Computed values

Within r2SCAN, monoclinic CeCs2I5Br [Cm] is found to have an energy of mixing from Cs2CeBr6 and Cs2CeI6 in the P-3m1 structure of 2.846 meV/atom.